{"formula": "ScMnCo", "sg": "Amm2", "case": "+2% biaxial strain in the (100) plane, other dimensions held", "xc": "MACE-MPA-0 (machine-learned potential)", "ΔE vs. the undeformed cell [meV/atom]": 9.885, "mean in-plane normal stress in the tension-positive convention [GPa]": 5.276}
{"formula": "PbSiAs2", "sg": "R3m", "case": "+1.5% biaxial strain in the (0001) plane, other dimensions held", "xc": "PBE+D3(BJ)", "ΔE vs. the undeformed cell [meV/atom]": 2.235, "mean in-plane normal stress in the tension-positive convention [GPa]": 0.831}
{"formula": "tetragonal zirconium(IV) oxide", "case": "+2.4% biaxial strain in the (001) plane", "xc": "rigid-ion Morse (force field)", "remark": "doubtful", "ΔE vs. the undeformed cell [meV/atom]": 28.09, "mean in-plane normal stress in the tension-positive convention [GPa]": 16.30}
{"formula": "Zn2HfSnO6", "sg": "R3", "case": "-2.4% biaxial strain in the (11-20) plane", "xc": "GGA-PBEsol", "ΔE vs. the undeformed cell [meV/atom]": 12.58, "mean in-plane normal stress in the tension-positive convention [GPa]": -7.377}